First-principles data

Q: What does ωB97M-V/SMD//B3LYP-D4 with no outer waters give for [Sn(H3SiO4)(H2O)4]⁺(aq) (roughly square pyramidal, singlet, ligand bound by 1 O, protonated at O ×3; ligand, in any protonation state: silicate)?
A: The Wiberg bond index between Sn and the ligand O atom is 0.56, the lowest Sn–H2O bond order (Wiberg) is 0.11 and the maximum Sn–OH₂ Wiberg bond index is 0.33.